Computed values

Within r²SCAN+rVV10, PhSH adsorbed on amorphous SiO2 with 2.1 OSiMe3 and 2.1 OH per nm² (coverage 0.69 per nm², intact) (remark: one small patch, and a learned potential made the glass) is found to have a d_min(H···S) for O-H···S hydrogen bonds donated by the surface of 2.23 angstrom and a largest change in S–C bond distance upon adsorption of 0.010 angstrom.
Within transition-state theory on HSE06-D3(BJ)//r²SCAN+rVV10, the reaction Cl* + H* → HCl(g) (recombinative desorption) at neighbouring atoms of two dimers in one row (Si-Cl and Si-H) on Si(001)-(2×1):H with one Ge atom in the nearest like top-layer position not directly bonded to the reaction site, which is itself not part of the H coverage (2.36 nm² cell) (remark: r2SCAN+rVV10 missed its lab check on barriers; a lower path may exist; the saddle may be that of another motion) is found to have a log10 of the rate constant in s⁻¹ at 400 °C of -8.5, a log10 of the rate constant in s⁻¹ at 600 °C of -3.1, a log10 of the rate constant in s⁻¹ at 800 °C of 0.2 and a log10 of the rate constant in s⁻¹ at 1000 °C of 2.5.
Within rev-vdW-DF2, Cl substituting for one Ru atom at a depth of 2.3 Å in Ru(10-11) is found to have a perpendicular height of chlorine measured from the outermost atoms of the clean surface of -2.87 angstrom, a distance of Cl from the ideal lattice position of 0.60 angstrom, a d_min(Cl–Ru) of 2.33 angstrom, a Cl Bader charge of -0.42 e and a maximum atomic displacement d_max in the host of 0.08 angstrom.
Within r²SCAN on r²SCAN+rVV10 geometries, a Cl atom (in Cl2MoO; bonded to Mo; Cl-Mo 2.32 Å) of reacted MoOCl4 (split into Cl2MoO (on Si) and 2 × Cl (on Si)) on Si(100)-p(2×2) (clean, buckled dimers) (coverage 0.85 per nm²) (remark: other products may be lower) is found to have a Cl Bader charge (ground state) of -0.54 e.
A nitrogen-on-silicon antisite defect in β-silicon nitride (charge -3, atom: N with 2 Si at 1.61 Å, 1.9 Å from the defect) was studied in r2SCAN meta-GGA, where its net Bader charge on N in the ground state equals -2.21 e and its Δq_Bader(N) relative to the pristine bulk equals 0.10 e.
An O atom (bonded to 3 Ga; 2.71 Å from the defect) at an O vacancy holding one H (charge -1; as H on metal; the missing O was bonded to 2 Ga and 1 Zn; nearest metals Zn at 1.6 Å, Ga at 1.8 Å, Zn at 3.0 Å, Ga at 3.2 Å and Zn at 3.3 Å) in amorphous Ga-Zn oxide (Ga:Zn = 1:2) was studied in r2SCAN meta-GGA (remark: such values missed their lab check; a learned potential made the glass; metals trap two of the electrons, and in HSE06 such forms are almost never as stable as charge +1), where its ¹⁷O C_Q equals 4.96 MHz and its quadrupolar asymmetry equals 0.54.
Within r2SCAN meta-GGA, a metal with a share of the trapped electrons at an O vacancy (charge 0) in In-Ga-O in the amorphous phase (In:Ga at. ratio 1:2) (remark: such values missed their lab check, which had only other elements; a learned potential made the glass; some sites include a lasting rearrangement of the glass) is found to have an average absolute ¹¹⁵In quadrupole coupling constant C_Q over 8 sites occupied by In of 325 MHz, a minimum magnitude of the ¹¹⁵In quadrupolar coupling constant C_Q over 8 In sites of 96 MHz, a magnitude of the ¹¹⁵In NQCC C_Q, highest of 8 In-occupied sites of 492 MHz, a standard deviation (1σ) of the magnitude of the ¹¹⁵In quadrupolar coupling constant C_Q over 8 In sites of 127 MHz, a mean abs(C_Q) of ¹¹⁵In bonded to 3 O (3 sites) of 407 MHz and a mean abs(C_Q) of ¹¹⁵In bonded to 4 O (4 sites) of 280 MHz.
Within a collision-limit estimate on r²SCAN-D4//PBE0-D3(BJ) with Lindemann falloff, the gas-phase reaction Ni(EtCp)2 → Ni(EtCp) + EtCp (remark: not checked against measurements) is found to have a decadic logarithm of the maximum rate coefficient in s⁻¹ at 300 °C in 100 Pa of N2 of -13.1.
The band of the scissor of NH2 bonded to Ga (6 modes per cell) on NH2/H-terminated GaN(10-10) (one NH2 on each surface Ga, one H on each surface N) (1.0 nm² cell) was studied in DFT (PBEsol), where its intensity-weighted harmonic frequency ΣI_iω_i/ΣI_i equals 1489 cm⁻¹.
Within ωB97M-V/SMD//B3LYP-D4, Si-Si bond oxidation in an aqueous medium with HO2⁻ as the oxidant (silicon represented by a Si(SiH3)2(OH)-SiH3 cluster) (1 further explicit water, etchant at 1 mol/L, multistep oxidation) (remark: this method missed its lab check; with so few waters the separated reactants lie too high, so the etchant seems too reactive) is found to have a Gibbs free energy barrier at 25 °C (largest rise from the reactants or any preceding minimum) of 23.8 kJ mol⁻¹ and a log10(k_Eyring/s⁻¹) per bond at 25 °C with 1 mol/L etchant of 8.6.
Within r²SCAN+rVV10, ZnO, layered hexagonal, buckling suppressed by constraint, Ca dopant on 50% of cation sites (stress-free, one quasi-random Zn24Ca24O48 cell) is found to have a volume per cation site of 27.18 Å3 and a ratio of lattice constants c/a of 1.267.
Within ωB97X-D3(BJ), gaseous AlCl2(StBu)⁻ (doublet, anion of: (tert-butanethiolato)dichloroaluminium) is found to have a highest Hirshfeld spin population among the chlorine atoms of 0.08 and a Hirshfeld spin population on the tert-butanethiolato ligand of 0.14.
the reaction SiH3OCH(CH3)2* → CH3CH(CH3)O* + SiH3* on Si-terminated C54-TiSi2(111) was studied in rev-vdW-DF2 (remark: not checked against measurements), where its reaction energy at infinite separation of the adsorbed species equals -0.16 eV.
HBr(ads) on surface-fluorinated monoclinic-phase HfO2(-111) with 18.3 F per 100 Å² (coverage 0.76 per nm², intact) was studied in RPBE-D3//r²SCAN+rVV10 (remark: not checked against measurements; the surface is metastable, as it has a lower form), where its E_ads (negative for stable adsorption) equals -0.14 eV.
Ruthenium diffusion by exchange with a vacancy in tungsten carbide (WC) (P-6m2, no. 187) (on C's site, paired with a vacancy of C) was studied in RPBE on r²SCAN geometries (remark: not checked against measurements; the host rearranges differently round the pair and the lone vacancy), where its solute–vacancy binding energy (positive = attractive) equals 1.24 eV.
the second transition state in the aqueous cleavage of the Si-O bond of Si(OH)2-O in the ring Si(OH)2O(SiH2O) (a cluster model of strained SiO2) by F⁻ (3 further explicit waters, etchant at 1 mol/L, associative path; at this point: Si-O breaks) was studied in ωB97M-V/SMD//B3LYP-D4, where its Wiberg bond order (WBO) of the silicon–oxygen bond to the leaving group equals 0.27, its IAO-derived charge of the silicon center equals 1.92 e and its partial charge on the leaving oxygen from intrinsic atomic orbital analysis equals -1.07 e.